Computed values

GGA-PBEsol gives a neutral S monovacancy (VS) in a sheet of ordered PtS0.5Te1.5 (relative to the pure elements, supercell of 36 atoms) a formation energy of 1.7 eV.